First-principles data

W2V2Si3Ge (Pm) by DFT (r2SCAN) => mean distance between the vanadium site and the 12 closest atoms 2.744 Å